First-principles data

When monoclinic ZnPt$_{5}$ in C2/m, #12 is calculated with MACE-MPA-0 (machine-learned potential), the formation energy is -0.2 eV per atom.
We ran DFT (LDA) on rhombohedral Hg$_{3}$Mg$_{2}$S$_{4}$Se in R3m, #160 and found that its formation energy is -0.7 eV per atom.
When BaAu2P2 in I4/mmm is calculated with AM05 (remark: doubtful: it includes the strain energy of another functional's geometry), the formation energy is -0.5 eV per atom.
We ran DFT-HSE06 on rhombohedral Pb$_{3}$SnSe$_{3}$Te in R3m, #160 and found that its formation energy is -0.4 eV per atom.